binary-encounter-Bethe (BEB) theory on G0W0 levels//ωB97X-D3(BJ) gives gaseous SiBr(OMe) (name: bromo(methoxo)silicon) (remark: not checked against measurements) an electron-impact TICS at 10 eV of 0.0761 Å², an electron-impact TICS at 12 eV of 0.779 Å², an electron-impact TICS at 15 eV of 2.50 Å², an electron-impact TICS at 20 eV of 5.35 Å², an electron-impact TICS at 30 eV of 9.14 Å² and an electron-impact TICS at 50 eV of 11.9 Å². binary-encounter-Bethe (BEB) theory on G0W0 levels//ωB97X-D3(BJ) predicts that gaseous La(SiH3)Cl2 (name: dichloro(silyl)lanthanum) (remark: not checked against measurements) has an electron-impact TICS at 10 eV of 0.434 Å², an electron-impact TICS at 12 eV of 1.25 Å², an electron-impact TICS at 15 eV of 4.62 Å², an electron-impact TICS at 20 eV of 9.17 Å², an electron-impact TICS at 30 eV of 14.4 Å² and an electron-impact TICS at 50 eV of 17.9 Å².